1. CaGaAl [Pnma], wavelength: 260, thickness: 10: r2SCAN, for the best-conducting or the mean polarisation (remark: above a zero of ε1 at 0.74 eV that is too damped to count) energy ħω_pl of the lowest plasma resonance (highest-conductivity or mean polarisation) 13.20 eV